DFT results

BaMnSb (P4/nmm)
functional: HSE06
remark: not the ground state
transverse wave speed cT in a polycrystalline solid: 1.845 km/s
Debye temperature derived from elastic moduli: 195.3 K

W2IrRh (P4/mmm)
functional: HSE06
ΔHf: -0.29 eV per atom

Ba2In2O5 (I-42m)
functional: r²SCAN+D3(BJ)
orientationally averaged effective hole mass (harmonic average): 2.006 m_e

TaNi5 (P-62m), -4.5% uniaxial strain along [0001], other dimensions held
functional: HSE06
DOS near EF (about ±0.2 eV): 0.436 states/eV per atom
strain energy per atom: 31.04 meV per atom
σ_uniaxial (tensile > 0): -20.66 GPa